First-principles data

monoclinic hafnium dioxide (P21/c), Li_i, net spin 1 μB at charge 0 and 0 μB at charge -1 by r2SCAN meta-GGA (remark: one charge is never the lowest (negative U); one charge would lose its carrier to a band; such energies were too low in their lab check) -> vertical photoionization energy (electron release from charge -1) 0.73 eV
InGaZnO4 (indium gallium zinc oxide) (P2/m), v_O–v_Zn complex, with its cations ordered, on the O site with 2 Ga + 2 Zn neighbours at a mean 1.99 Å, net spin 0 μB at charge +2 and 1 μB at charge +1, in a metastable form at charge +1 by r2SCAN meta-GGA (remark: one charge is never the lowest (negative U); one charge would lose its carrier to a band; such energies were too low in their lab check) -> vertical photoionization energy (electron release from charge +1) 1.09 eV, vertical emission energy if radiative (hole capture at charge +1) 0.70 eV
beta-trisilicon tetranitride, Fe_i, net spin 2 μB at charge 0 and 3 μB at charge -1, in a metastable form at charge -1 by DD-r2SCAN (remark: such values missed their lab check) -> vertical photoionization energy (electron release from charge -1) 2.91 eV, vertical emission energy if radiative (hole capture at charge -1) 4.04 eV